First-principles data

The Ca–Be complex (Ca_{Al}–Be_{Al}) in 2H-AlN (charge -1, spin 1/2, about C1 symmetry, nucleus: Al with 4 N at 1.86 to 1.90 Å, 1.9 Å from the atom with the most spin) was studied in r2SCAN on HSE06 geometries, where its ²⁷Al quadrupolar coupling constant equals -4.08 MHz and its atomic spin population (Voronoi partitioning) equals -0.003 electrons.

Within DD-PBE0 on HSE06 geometries, the Cu–N complex (Cu_{i}–N_{O}) in sapphire (Al2O3) (charge -1, spin 1/2, about C1 symmetry, nucleus: Al with 5 O at 1.79 to 2.08 Å and 1 Cu at 2.12 Å, with the most spin) (remark: this charge is never the stable one) is found to have a ²⁷Al quadrupolar coupling constant of -20.5 MHz and an atomic spin population (Voronoi partitioning) of 0.271 electrons.